Calculated properties

[GGA-PBEsol] IrRhAl2 in P4/mmm, #123, neutral aluminum-on-rhodium antisite, 32-atom cell: D(E) averaged from about 0.4 eV below to about 0.4 eV above E_F = 0.321 states/eV per atom
[r²SCAN] NbSiC2 in P3m1, #156, antimony replacing silicon (site 1 of 3), 1 in 9: D(E) averaged from about 0.4 eV below to about 0.4 eV above E_F = 0.337 states/eV per atom
[r²SCAN] Nb3Sb in Pm-3n, neutral Nb vacancy, 32-atom cell: D(E) averaged from about 0.4 eV below to about 0.4 eV above E_F = 0.630 states/eV per atom
[GGA-PBEsol] Ru2Ni in P-3m1, #164: D(E) averaged from about 0.4 eV below to about 0.4 eV above E_F = 1.299 states/eV per atom
[GGA-PBEsol] ordered NbAs0.5P0.5 in Imm2, #44, selenium replacing arsenic, 20% Se: D(E) averaged from about 0.4 eV below to about 0.4 eV above E_F = 0.274 states/eV per atom
[optB88-vdW] InAl3C3 in P-6m2: D(E) averaged from about 0.4 eV below to about 0.4 eV above E_F = 0.246 states/eV per atom
[optB86b-vdW] B2 ScAg in Pm-3m: D(E) averaged from about 0.4 eV below to about 0.4 eV above E_F = 1.005 states/eV per atom
[DFT-LDA] MoN in P6_3/mmc, #194, tungsten replacing molybdenum (site 1 of 2), 1 in 16: D(E) averaged from about 0.4 eV below to about 0.4 eV above E_F = 0.393 states/eV per atom